{"formula": "β-Si3N4(0001) surface with 6.0 Cl atoms and 6.0 NH groups per nm²", "case": "etch step (*N)SiCl3 + HCl(g) + H2O(g) → *NH + H2O(g) + SiCl4(g) (HCl breaking the last Si-N back bond, with H2O as the proton's relay; once the site has reacted with 2 HCl), A_cell = 1.50 nm²", "xc": "RPBE//r²SCAN+rVV10", "remark": "not checked against measurements; includes the strain of a crowded layer", "simultaneous adsorption energy of both reactant molecules (below zero when bound) [eV]": 0.03, "reaction energy from separated reactants to separated products [eV]": -1.97, "reaction energy ΔE_r (free reactants to adsorbed products, desorption excluded) [eV]": -1.90, "energy required to desorb both gaseous products [eV]": -0.08}
{"formula": "α-cristobalite SiO2(101) slab with 4.9 single Si–OH groups per square nanometer of surface", "case": "reaction O-H* + GeCl4 + NH3 → O-GeCl3* + NH3·HCl (first ligand exchange), A_cell = 1.63 nm²", "xc": "HSE06-D3(BJ)//r²SCAN+rVV10 with a CCSD(T) cluster correction", "remark": "not checked against measurements", "E_co-ads (both molecules, before reaction), negative if bound [eV]": -1.17, "energy of reaction with all products still adsorbed, relative to the isolated reactants [eV]": -1.72}